Simulation summary

compound, case, theory, remark, result
the reaction Al(C2H5)2(acac)* → Al(C2H5)(acac)* + C2H5* on Al-terminated Ni2Al3(10-11), acac: acetylacetonate, r2SCAN+rVV10//rev-vdW-DF2, the same calculation in rev-vdW-DF2 missed its lab check, "activation energy from the adsorbed reactant 0.22 eV; E_a,app (from the gas-phase reactant) -2.75 eV"
Ta(CH3)(NH)Cl* → Ta(CH3)Cl* + NH* on the N-terminated ε-TaN(10-11) surface, -, rev-vdW-DF2, this method missed its lab check; the saddle has no imaginary mode on a rigid slab, activation energy from the adsorbed reactant 0.92 eV
dissociation of adsorbed Cu(P(CH3)3) into adsorbed Cu and adsorbed P(CH3)3 on Al/Cu-terminated θ-CuAl2(101), -, r2SCAN+rVV10//rev-vdW-DF2, the same calculation in rev-vdW-DF2 missed its lab check, activation energy from the adsorbed reactant 0.74 eV
the reaction Ru(C6H6)(tmm)* → Ru(tmm)* + C6H6* on Ru(0001) precovered with 7.5 NH per nm², "1.59 nm² cell, tmm: trimethylenemethane", RPBE//rev-vdW-DF2, "the layer has a lower arrangement that the search missed; the path may rise further; only an estimate, as no saddle converged; the reactant is unbound in this method, so this means little", activation energy from the adsorbed reactant 0.89 eV